| crystal | system | theory | closest bonding distance of adsorbate Au to surface Cu [Å] | maximum change in Au–P bond length upon adsorption [Å] | maximum change in Au–C bond length upon adsorption [Å] |
|---|---|---|---|---|---|
| AuMe3(PMe3) adsorbed on bare Cu(111) | adsorbed as the whole molecule, 0.67 per square nanometre | r2SCAN+rVV10 | 2.97 | 0.035 | 0.015 |